When PdGe$_{2}$ [Pnnm, no. 58] is calculated with r2SCAN, harmonic, the r2SCAN frequency of the lowest optical mode at Γ (negative values denote imaginary frequencies) is 60 cm^-1, the highest optical phonon frequency at the Gamma point calculated with r2SCAN without LO/TO splitting is 240 cm^-1, the lowest r2SCAN phonon frequency at zone-boundary points q = G/2 (negative if imaginary) is 41 cm^-1, the wavenumber of the largest imaginary mode at the r²SCAN level (written as negative, 0 if absent) is 0 cm^-1, the maximum phonon energy ħω_max (r²SCAN) is 240 cm^-1 and the r2SCAN phonon frequency averaged over all modes is 148 cm^-1.
When K3Au7 [Cmmm] is calculated with r2SCAN, harmonic, the r2SCAN frequency of the lowest optical mode at Γ (negative values denote imaginary frequencies) is 34 cm^-1, the highest optical phonon frequency at the Gamma point calculated with r2SCAN without LO/TO splitting is 199 cm^-1, the lowest r2SCAN phonon frequency at zone-boundary points q = G/2 (negative if imaginary) is 8 cm^-1, the wavenumber of the largest imaginary mode at the r²SCAN level (written as negative, 0 if absent) is 0 cm^-1, the maximum phonon energy ħω_max (r²SCAN) is 213 cm^-1 and the r2SCAN phonon frequency averaged over all modes is 88 cm^-1.
We ran r2SCAN, harmonic on Y2Zn15Ga2 [R-3m] and found that its r2SCAN frequency of the lowest optical mode at Γ (negative values denote imaginary frequencies) is 69 cm^-1, its highest optical phonon frequency at the Gamma point calculated with r2SCAN without LO/TO splitting is 253 cm^-1, its lowest r2SCAN phonon frequency at zone-boundary points q = G/2 (negative if imaginary) is 53 cm^-1, its wavenumber of the largest imaginary mode at the r²SCAN level (written as negative, 0 if absent) is 0 cm^-1, its maximum phonon energy ħω_max (r²SCAN) is 268 cm^-1 and its r2SCAN phonon frequency averaged over all modes is 139 cm^-1.
We ran r2SCAN, harmonic on Ba$_{3}$Nb$_{2}$S$_{7}$ [I4/mmm, no. 139] and found that its r2SCAN frequency of the lowest optical mode at Γ (negative values denote imaginary frequencies) is 45 cm^-1, its highest optical phonon frequency at the Gamma point calculated with r2SCAN without LO/TO splitting is 378 cm^-1, its lowest r2SCAN phonon frequency at zone-boundary points q = G/2 (negative if imaginary) is 26 cm^-1, its wavenumber of the largest imaginary mode at the r²SCAN level (written as negative, 0 if absent) is 0 cm^-1, its maximum phonon energy ħω_max (r²SCAN) is 468 cm^-1 and its r2SCAN phonon frequency averaged over all modes is 174 cm^-1.
We ran r2SCAN, harmonic on RbSc(SeO$_{3}$)$_{2}$ [P6$_{3}$mc, no. 186] and found that its r2SCAN frequency of the lowest optical mode at Γ (negative values denote imaginary frequencies) is 40 cm^-1, its highest optical phonon frequency at the Gamma point calculated with r2SCAN without LO/TO splitting is 920 cm^-1, its lowest r2SCAN phonon frequency at zone-boundary points q = G/2 (negative if imaginary) is 25 cm^-1, its wavenumber of the largest imaginary mode at the r²SCAN level (written as negative, 0 if absent) is 0 cm^-1, its maximum phonon energy ħω_max (r²SCAN) is 920 cm^-1 and its r2SCAN phonon frequency averaged over all modes is 332 cm^-1.
We ran r2SCAN, harmonic on Mn3As [Cmcm] and found that its r2SCAN frequency of the lowest optical mode at Γ (negative values denote imaginary frequencies) is 82 cm^-1, its highest optical phonon frequency at the Gamma point calculated with r2SCAN without LO/TO splitting is 265 cm^-1, its lowest r2SCAN phonon frequency at zone-boundary points q = G/2 (negative if imaginary) is 40 cm^-1, its wavenumber of the largest imaginary mode at the r²SCAN level (written as negative, 0 if absent) is 0 cm^-1, its maximum phonon energy ħω_max (r²SCAN) is 270 cm^-1 and its r2SCAN phonon frequency averaged over all modes is 162 cm^-1.
We ran r2SCAN, harmonic on epsilon-Ti2N [P42/mnm] and found that its r2SCAN frequency of the lowest optical mode at Γ (negative values denote imaginary frequencies) is 78 cm^-1, its highest optical phonon frequency at the Gamma point calculated with r2SCAN without LO/TO splitting is 642 cm^-1, its lowest r2SCAN phonon frequency at zone-boundary points q = G/2 (negative if imaginary) is 143 cm^-1, its wavenumber of the largest imaginary mode at the r²SCAN level (written as negative, 0 if absent) is 0 cm^-1, its maximum phonon energy ħω_max (r²SCAN) is 642 cm^-1 and its r2SCAN phonon frequency averaged over all modes is 360 cm^-1.
We ran r2SCAN+rVV10, harmonic on Ac$_{4}$N$_{3}$ [R-3m, no. 166] and found that its r2SCAN frequency of the lowest optical mode at Γ (negative values denote imaginary frequencies) is 35 cm^-1, its highest optical phonon frequency at the Gamma point calculated with r2SCAN without LO/TO splitting is 335 cm^-1, its lowest r2SCAN phonon frequency at zone-boundary points q = G/2 (negative if imaginary) is 8 cm^-1, its wavenumber of the largest imaginary mode at the r²SCAN level (written as negative, 0 if absent) is 0 cm^-1, its maximum phonon energy ħω_max (r²SCAN) is 356 cm^-1 and its r2SCAN phonon frequency averaged over all modes is 170 cm^-1.